Calculated properties

GFN1-xTB (tight binding) run on cubic Si7C (space group P-43m), B_C, on 1 of 4 sublattice sites finished: DOS near E_F (about ±0.4 eV) = 0.238 states/eV per atom
PBEsol run on fluorite-type PtSn2 (space group Fm-3m) finished: DOS near E_F (about ±0.4 eV) = 0.349 states/eV per atom